Simulation summary

Q: What does PBEsol give for BaSrAgCuO₄ [No. 47]?
A: The volume per atom is 14.6 Å3/atom.

Q: What does TM give for the (001) face of TiPdAu₂ [No. 59] (9.9 Å film) (remark: doubtful: it includes the strain energy of another functional's geometry)?
A: The γ_surf is 1.75 J/m^2.

Task: estimate the PET-OMAD-S (machine-learned potential) result for Ge replacing Al (site 1 of 3) in RuCu₄Al₁₀ [No. 139] (1 in 20).
Answer: substitutional energy 0.07 eV

Q: What does HSE06 give for the (010) surface of Ca2RuSi2 [C2/m] (4.3 Å film)?
A: The mean density of states in a window of roughly ±0.2 eV centred on E_F is 0.445 states/eV per atom.

Q: What does PBEsol give for Mo replacing Ta (next to 13 Mn and 3 Ta) in TaMn₃ [No. 156] (1 in 9) (remark: not the ground state; doubtful)?
A: The mean density of states in a window of roughly ±0.4 eV centred on E_F is 1.289 states/eV per atom, the near-E_F spin polarization is -7.12 %, the total spin moment m_s of the cell is 8.447 μB and the max. atomic spin moment m_s is 2.799 μB.

Q: What does rev-vdW-DF2 give for a 2D sheet of W₂SnS₄Se₂ [No. 8] (1 layer)?
A: The formation energy per atom is -0.42 eV atom⁻¹.

Task: estimate the r2SCAN result for a neutral Nb vacancy (site 5 of 5) in Nb12PtSn3 [Pmmm] (32-atom cell).
Answer: mean density of states in a window of roughly ±0.4 eV centred on E_F 0.932 states/eV per atom

Q: What does PBEsol give for Pd₆ZnSi [No. 139]?
A: The formation energy per atom is -0.42 eV atom⁻¹.

Q: What does r2SCAN give for LaAg₂CdIn [No. 123]?
A: The computed electronic band gap is 0.00 eV.

Q: What does HSE12 give for TaPt₂S₂Se₄ [No. 8]?
A: The mean density of states in a window of roughly ±0.4 eV centred on E_F is 0.289 states/eV per atom.

Task: estimate the PBEsol result for the (11-20) face of CsAcSSe [No. 160] (8.9 Å film).
Answer: γ_surf 0.54 J/m^2

Q: What does r²SCAN+rVV10 give for CaLaCuTe₃ [No. 11]?
A: The computed electronic band gap is 0.62 eV.